At the G0W0@ωB97X-D3(BJ)//ωB97X-D3(BJ) level, gaseous CF2BrI (name: bromodifluoroiodomethane) (remark: not checked against measurements) shows a binding energy of occupied level 10 (counted from the highest, with levels of like energy grouped) of 22.0 eV, a binding energy of occupied level 11 (counted from the highest, with levels of like energy grouped) of 23.4 eV, a binding energy of occupied level 12 (counted from the highest, with levels of like energy grouped) of 26.2 eV, a binding energy of occupied level 13 (counted from the highest, with levels of like energy grouped) of 38.5 eV and a binding energy of occupied level 14 (counted from the highest, with levels of like energy grouped) of 40.3 eV.

At the G0W0@ωB97X-D3(BJ)//ωB97X-D3(BJ) level, gaseous iPrNH2 (name: isopropylamine) (remark: not checked against measurements) shows a binding energy of occupied level 10 (counted from the highest, with levels of like energy grouped) of 22.5 eV, a binding energy of occupied level 11 (counted from the highest, with levels of like energy grouped) of 24.2 eV and a binding energy of occupied level 12 (counted from the highest, with levels of like energy grouped) of 27.9 eV.